crystal  symmetry  system  theory  remark  result
Hf3GeO8  P-43m  Cl_O center, lattice site 4e (0.2, 0.2, 0.2), growth environment where the defect forms most readily  r²SCAN with HSE06 band edges  further charges may be stable  formation energy with Fermi level in mid gap 2.48 eV
manganese disilicide  P4/mmm  (1 0 0) slab, terminated by half a plane of Si, with Mn beneath  r2SCAN  -  work function 4.2 eV
Ba3In(BO3)3  R-3  (11-20) slab, terminated by half a plane of Ba2O2, with Ba beneath, from the bulk band edges  HSE06  -  electron affinity -0.9 eV
terbium(III) nitride  Fm-3m  (3 1 1) slab, terminated by half a plane of Tb, with N beneath  r2SCAN  4f levels left out  tensile surface stress averaged over directions 0.2 N/m
BaAu3Ge  P4/nmm  dilute Si solute  r2SCAN  it replaces Ge; with a chemical potential of -0.31 eV for the replaced atom  heat of solution from its element -0.49 eV
β-gallium sesquioxide  -  Be_Ga–Fe_Ga pair  HSE06  -  transition level above valence band (+1/0) 0.84 eV; transition level below conduction band (+1/0) 3.34 eV; transition level above valence band (0/-1) 1.31 eV; transition level below conduction band (0/-1) 2.88 eV; transition level above valence band (-1/-2) 4.15 eV; transition level below conduction band (-1/-2) 0.03 eV
2H-molybdenum(IV) selenide  -  Mo_i center  r²SCAN+rVV10 with HSE06 band edges  -  unpaired electrons (charge +3) 3; unpaired electrons (charge +2) 2; unpaired electrons (charge +1) 1; unpaired electrons (charge 0) 0.00; unpaired electrons (charge -1) 1; unpaired electrons (charge -2) 0.00
Ba4La3F17 (barium lanthanum fluoride)  P1  La_i center, in the growth regime where the defect forms most readily  r²SCAN with HSE06 band edges  -  formation energy with Fermi level in mid gap -1.76 eV
Gd2Mo4O15 (gadolinium molybdenum oxide)  P-1  -  r2SCAN  -  net magnetic moment 0.0 μB/atom
In2GeS4  Pnma, no. 62  Pr dopant on an In site, Wyckoff 4c, x = 0.07, y = 0.25, z = 0.1, in the chemical potential limit that most favors the defect  r²SCAN with HSE06 band edges  -  formation energy with Fermi level at valence band top (charge 0) 0.88 eV
Ni4Ge3Si  P2_1/m  neutral V_Ge center, 2e site (0.31, 0.25, 0.96), under Ge-rich conditions  r2SCAN  -  formation energy 1.5 eV
Sr-Sn compound Sr2Sn  Pnma  V_Sn center  r²SCAN with HSE06 band edges  further charges may be stable  unpaired electrons (charge +2) 0.00; unpaired electrons (charge +1) 1; unpaired electrons (charge 0) 2
fluorite calcium difluoride  -  Na_Ca center  DD-RSH-CAM  further charges may be stable  emission width at 300 K (electron capture at charge 0) 1.25 eV
LaCo2B2  I4/mmm  (001) surface, ending in half a plane of La over B  r2SCAN  -  outer atoms move out from slab middle (La) -0.35 Å
Al2TeS2  I4_1md  (1 0 0) slab, Al-terminated, with S and Al2Te2S2 beneath, from the bulk band edges  HSE06  -  ionization energy 5.6 eV
Na6CoSe4  P63mc  (10-10) surface, ending in Na over 2 Na  r2SCAN  -  outer atoms move out from slab middle (Na) -0.30 Å
α-sodium ferrite  -  (10-14) slab, O-terminated, with NaFe beneath  r²SCAN+U  -  surface energy 0.7 J/m2
W7MoSe16 (tungsten molybdenum selenide)  P-6m2  H_i center, in the growth regime where the defect forms most readily  r²SCAN+rVV10 with HSE06 band edges  -  formation energy with Fermi level at valence band top (charge +1) 0.96 eV; formation energy with Fermi level at valence band top (charge 0) 2.08 eV; formation energy with Fermi level at valence band top (charge -1) 3.45 eV
Ca3Ge4 (calcium germanide)  P6_3/m  In_Ge center, 6h site at (0.37, 0.06, 0.25), under the most favorable growth conditions for the defect  r²SCAN with HSE06 band edges  -  formation energy with Fermi level at valence band top (charge +1) 0.85 eV; formation energy with Fermi level at valence band top (charge 0) 0.78 eV; formation energy with Fermi level at valence band top (charge -1) 1.16 eV
AgGaGeO4  I-4  (110) surface, ending in O over AgGa, from the bulk band edges  HSE06  -  ionization energy 8.0 eV
MgZnSeS  P3m1  Li_Zn center  r²SCAN with HSE06 band edges  -  unpaired electrons (charge +1) 0.00; unpaired electrons (charge 0) 1; unpaired electrons (charge -1) 0.00
LaNiB3O7  Cmme  (1 1 0) slab, terminated by half a plane of BO, with O beneath  r²SCAN+U  -  moment within spheres of topmost atoms (Ni) 1.69 μB
Heusler Co2TaAl  -  (1 1 1) slab, Al-terminated, with Co beneath  r2SCAN  -  work function 4.3 eV
monoclinic hafnium(IV) oxide  -  Al_Hf–Sn_Hf pair  PBE0  the host may rearrange around Al_Hf–Sn_Hf(+1); the host may rearrange around Al_Hf(+1)  binding energy (positive if they attract) (Al_Hf(+1) + Sn_Hf(0) → Al_Hf–Sn_Hf(+1)) 0.15 eV